First-principles data

According to r²SCAN, Ca2Tl3Al [Cm] has a mean distance from the Tl site to its 10 nearest neighbours of 3.297 Å.
According to HSE, Ba<sub>2</sub>MnZn<sub>2</sub>P<sub>2</sub>O<sub>2</sub> [I4/mmm, tetragonal] has a net magnetic moment of 0.55 μB per atom.